Calculated properties

Formula	Space group	Method	Result
monoclinic Fe$_2$Eu$_2$LiN$_3$	No. 15	r²SCAN	saturation magnetization 1.43 T; P(E$_F$) 100 %
Mg2Ga6Al	Amm2	r²SCAN	average partial charge on magnesium by Bader partitioning 1.52 e; average partial charge on gallium by Bader partitioning -0.57 e; average partial charge on aluminum by Bader partitioning 0.39 e